First-principles data

| Formula | Space group | Functional | Result |
|---|---|---|---|
| tetragonal Ti$_{2}$In | #139 | DFT-r2SCAN | max. atomic moment 0.76 μ_B; net magnetization 0.00 T; magnitude of the spin polarization at the Fermi level 0.0 %; E(lowest non-FM order) − E(FM) -32 meV per magnetic atom |
| tetragonal BeMnGeTe$_{4}$ | #82 | r²SCAN+rVV10 | max. atomic moment 4.34 μ_B; net magnetization 0.00 T; E(lowest non-FM order) − E(FM) -8 meV per magnetic atom |
| orthorhombic MnCN$_{2}$ | #58 | DFT-r2SCAN | max. atomic moment 4.23 μ_B; net magnetization 0.00 T; E(lowest non-FM order) − E(FM) -70.9 meV per magnetic atom |
| monoclinic Mn$_{4}$Pt | #12 | DFT-r2SCAN | max. atomic moment 3.84 μ_B; net magnetization 0.00 T; magnitude of the spin polarization at the Fermi level 0.0 %; E(lowest non-FM order) − E(FM) -260 meV per magnetic atom |